crystal & functional & remark & result \\
\hline
Fm-3m CeO2(110) on I-42d CuGaSe2(110) & r²SCAN+rVV10 & - & work of separation W$_{sep}$ 1.33 J/m2; shortest interatomic distance across the interface 1.85 Å; potential step due to the interface dipole -1.69 eV \\
tetragonal ZnSiAs$_{2}$(100)/orthorhombic BaI$_{2}$(100) interface & r²SCAN+rVV10 & - & work of separation W$_{sep}$ 0.434 J/m2; shortest interatomic distance across the interface 2.72 Å; potential step due to the interface dipole 0.211 eV \\
cubic CaTe(100)/cubic Si(110) interface, lattice match 3 & r²SCAN+rVV10 & - & work of separation W$_{sep}$ 0.685 J/m2; shortest interatomic distance across the interface 2.67 Å; potential step due to the interface dipole -1.64 eV \\
trigonal TiTe$_{2}$(0001)/fcc Ag(111) interface & r²SCAN+rVV10 & - & work of separation W$_{sep}$ 0.993 J/m2; shortest interatomic distance across the interface 2.78 Å; CPD 0.549 eV \\
hexagonal TlInS$_{2}$(0001)/TiO$_{2}$(101) (I4$_{1}$/amd) interface & r²SCAN+rVV10 & - & work of separation W$_{sep}$ 0.232 J/m2; shortest interatomic distance across the interface 2.88 Å; potential step due to the interface dipole -0.740 eV \\
monoclinic YTaO$_{4}$(001)/orthorhombic perovskite NaMgF$_{3}$(010) interface & r²SCAN+rVV10 & - & work of separation W$_{sep}$ 1.57 J/m2; shortest interatomic distance across the interface 2.02 Å; potential step due to the interface dipole 0.0660 eV \\
tetragonal AlInP$_{2}$(100) [zincblende (110)]/rhombohedral InSe(0001) interface & r²SCAN+rVV10 & - & work of separation W$_{sep}$ 0.210 J/m2; shortest interatomic distance across the interface 3.38 Å; potential step due to the interface dipole 0.0648 eV \\
rhombohedral Ga$_{2}$O$_{3}$(01-12)/monoclinic HfZrO$_{4}$(001) [ferroelectric hafnia (100)] interface & r²SCAN+rVV10 & - & work of separation W$_{sep}$ 2.43 J/m2; shortest interatomic distance across the interface 1.91 Å; potential step due to the interface dipole -0.259 eV \\
cubic TaN(100)/hexagonal CdS(11-20) interface & r²SCAN+rVV10 & this method failed a lab check: work of separation & work of separation W$_{sep}$ 1.02 J/m2 \\
Im-3m Li(111) on I4/mcm Ta2Si(112) & r²SCAN+rVV10 & - & work of separation W$_{sep}$ 2.27 J/m2; shortest interatomic distance across the interface 2.49 Å; CPD -1.23 eV \\
orthorhombic Ba$_{2}$ZnAs$_{2}$(010)/γ-AgI(110) interface & r²SCAN+rVV10 & - & work of separation W$_{sep}$ 0.597 J/m2; shortest interatomic distance across the interface 2.52 Å; potential step due to the interface dipole -1.32 eV \\
rhombohedral IrF$_{3}$(10-11)/cubic SrTe(100) interface & r²SCAN+rVV10 & - & work of separation W$_{sep}$ 1.51 J/m2; shortest interatomic distance across the interface 2.41 Å; potential step due to the interface dipole 2.37 eV \\
P63/mmc MoTe2(0001) on Fm-3m SrF2(111) & r²SCAN+rVV10 & - & work of separation W$_{sep}$ 0.256 J/m2; shortest interatomic distance across the interface 3.20 Å; potential step due to the interface dipole 0.214 eV \\
monoclinic Pt$_{3}$Si(11-1)/fcc Cu(111) interface & r²SCAN+rVV10 & - & work of separation W$_{sep}$ 3.40 J/m2; shortest interatomic distance across the interface 2.37 Å; CPD 0.539 eV \\
fcc Au(110)/hexagonal InGaO$_{3}$(11-20) interface, lattice match 2 & r²SCAN+rVV10 & this method failed a lab check: work of separation & work of separation W$_{sep}$ 1.17 J/m2 \\
P4/mmm FePt(101) on Pm-3m Cu3Au(111) & r²SCAN+rVV10 & - & work of separation W$_{sep}$ 3.51 J/m2; shortest interatomic distance across the interface 2.64 Å; CPD -0.213 eV \\
monoclinic ZnV$_{2}$O$_{6}$(10-1)/fluorite CaF$_{2}$(110) interface & r²SCAN+rVV10 & - & work of separation W$_{sep}$ 0.625 J/m2; shortest interatomic distance across the interface 1.91 Å; potential step due to the interface dipole 1.78 eV \\
rhombohedral NaTlO$_{2}$(10-14)/rhombohedral BaTiO$_{3}$(11-20) interface, lattice match 2 & r²SCAN+rVV10 & - & work of separation W$_{sep}$ 0.851 J/m2; shortest interatomic distance across the interface 1.89 Å; potential step due to the interface dipole -1.45 eV \\
cubic Ti$_{2}$C(110)/fcc Cu(110) interface & r²SCAN+rVV10 & - & work of separation W$_{sep}$ 4.12 J/m2; shortest interatomic distance across the interface 2.43 Å; CPD -0.909 eV \\
rhombohedral Ni$_{3}$S$_{2}$(21-31)/hexagonal Ti$_{5}$Si$_{3}$(10-10) interface & r²SCAN+rVV10 & - & work of separation W$_{sep}$ 3.42 J/m2; shortest interatomic distance across the interface 2.23 Å; CPD 1.68 eV \\
P42/mnm CrO2(100) on R-3m Sb2Te3(0001) & r²SCAN+rVV10 & this method failed a lab check: work of separation & work of separation W$_{sep}$ 0.336 J/m2 \\
bcc Nb(111)/trigonal SrZn$_{2}$P$_{2}$(0001) interface & r²SCAN+rVV10 & this method failed a lab check: work of separation & work of separation W$_{sep}$ 2.73 J/m2 \\
trigonal CaCd$_{2}$Sb$_{2}$(10-11)/TiO$_{2}$(101) (P4$_{2}$/mnm) interface, lattice match 4 & r²SCAN+rVV10 & - & work of separation W$_{sep}$ 0.747 J/m2; shortest interatomic distance across the interface 2.31 Å; potential step due to the interface dipole -0.571 eV \\
cubic PbSe(110)/rhombohedral TlBiS$_{2}$(10-14) interface & r²SCAN+rVV10 & - & work of separation W$_{sep}$ 0.499 J/m2; shortest interatomic distance across the interface 2.88 Å; potential step due to the interface dipole 0.224 eV \\